Calculated properties

With HSE06 + SOC, we obtain for the InxAl1−xAs (x = 0.75)/In0.1875Al0.8125As0.3125Sb0.6875 heterojunction grown on In0.75Al0.25As(001) a CBM of In0.1875Al0.8125As0.3125Sb0.6875 relative to In0.75Al0.25As of 0.931 eV, a VBM of In0.75Al0.25As relative to In0.1875Al0.8125As0.3125Sb0.6875 of -0.379 eV, a calculated band gap of In0.75Al0.25As of 0.851 eV and a calculated band gap of In0.1875Al0.8125As0.3125Sb0.6875 of 1.40 eV.

Calculations on GaAs0.9375P0.0625/In0.5Al0.25Ga0.25P on GaAs(001) with HSE06 + SOC yield a CBM of In0.5Al0.25Ga0.25P relative to GaAs0.9375P0.0625 of 0.269 eV, a VBM of GaAs0.9375P0.0625 relative to In0.5Al0.25Ga0.25P of 0.578 eV, a calculated band gap of GaAs0.9375P0.0625 of 1.35 eV and a calculated band gap of In0.5Al0.25Ga0.25P of 2.20 eV.

With HSE06 + SOC, we obtain for the InxGa1−xAs (x = 0.625)/In0.8125Al0.125Ga0.0625As heterojunction grown on InP(001) a CBM of In0.8125Al0.125Ga0.0625As relative to In0.625Ga0.375As of 0.0847 eV, a VBM of In0.625Ga0.375As relative to In0.8125Al0.125Ga0.0625As of 0.0150 eV, a calculated band gap of In0.625Ga0.375As of 0.536 eV and a calculated band gap of In0.8125Al0.125Ga0.0625As of 0.635 eV.

With HSE06 + SOC, we obtain for In0.4375Ga0.5625P/ZnS0.4375Te0.5625 on GaAs(110) (remark: this method failed a lab check: barrier for electrons) a CBM of ZnS0.4375Te0.5625 relative to In0.4375Ga0.5625P of 0.264 eV.